DFT results

When an ordered alloy with Si substituting for 1 of 8 In atoms in InP in F4̄3m (F4̄3m In₇SiP₈ cell, zero net charge, (111)[112̄] shear deformation with all other strains free to relax) is calculated with r2SCAN, the elastic strain energy per atom at a shear strain of 1.4% is 0.3 meV/atom, the elastic strain energy per atom at a shear strain of 3.5% is 1.6 meV/atom, the elastic strain energy per atom at a shear strain of 7% is 6.0 meV/atom, the elastic strain energy per atom at a shear strain of 10.5% is 12.5 meV/atom, the elastic strain energy per atom at a shear strain of 14% is 21.6 meV/atom and the elastic strain energy per atom at a shear strain of 17.5% is 33.2 meV/atom.